First-principles data

formula & symmetry & system & method & remark & result \\
\hline
Au$_9$Sn & C2/m & - & PET-OMat-S (machine-learned potential) & - & E$_{form}$ 0.0 eV per atom \\
GePtZr & P6$_3$mc & Sn substitutional on Ge, 1 of 12 replaced & DFT-r2SCAN & - & ΔE$_{sub}$ 0.4 eV \\
NiPt$_3$Si$_4$Zr$_2$ & P$\bar{4}$m2 & Zn substitutional on Ni, 1 of 4 replaced & DFT-r2SCAN & - & lattice constant a 3.845 Å; unit cell dimension c 10.60 Å; average distance from the impurity site to the 4 nearest atoms 2.474 Å; ΔV$_{atom}$/V$_{atom}$ 0.643 % \\
Nb2Pt9Au & P4/mmm & Ti substituting for Nb, 1 in 8 & DFT-HSE06 & - & DOS within ~0.4 eV of E$_F$ 0.389 states/eV per atom \\
HfS$_3$TeZr & P$\bar{3}$m1 & neutral S-site vacancy (site 2 of 3), calculated in a cell of 36 atoms & rev-vdW-DF2 & - & DOS within ~0.4 eV of E$_F$ 0.383 states/eV per atom \\
Ba$_3$NiO$_6$Zn$_2$ & C2 & - & DFT-r2SCAN & - & effective mass of electrons 0.88 m0 \\
Cu$_3$Si & P6$_3$/mmc & (0001) facet, film thickness 8.1 Å & r2SCAN+D4 & - & surface energy per unit area 1.5 J/m^2 \\
Fe$_2$MnNi$_3$ & Amm2 & (010) facet, film thickness 3.4 Å & PBEsol+DMFT & - & long-time d-shell moment in the paramagnet (maximum over sites) 3.951 μB; maximum instantaneous local moment of a d shell 4.028 μB \\
Li$_2$O$_3$Zr & Cmmm & (100) facet, film thickness 8.4 Å & r2SCAN+rVV10 & doubtful: it includes the strain energy of another functional's geometry & surface energy per unit area 1.1 J/m^2 \\
B$_7$N$_4$P$_3$ & Cm & - & rVV10 & - & hole eff. mass (directional harmonic avg.) 0.517 m0; arithmetic mean of the Voigt and Reuss shear moduli 57.69 GPa; Hill-averaged Young's modulus 142.1 GPa; Poisson's ratio from the Hill-averaged bulk and shear moduli 0.232 \\
Se$_4$VZr & P2/m & 2D slab, 2L & rVV10 & - & net spin moment 0.2 μ_B/atom \\
O$_7$Si$_3$Zn & Cc & - & DFT-r2SCAN & - & lattice constant a 6.945 Å; unit cell dimension b 7.867 Å; unit cell dimension c 9.155 Å \\